- monoclinic GeMgO₃Sn [Cm]: GGA-PBEsol (remark: doubtful: the cell and its end members may not have kept one structure) excess enthalpy over a mechanical mixture of C2/m MgSn₂O₃ and C2/m MgGe₂O₃ 12.75 meV/atom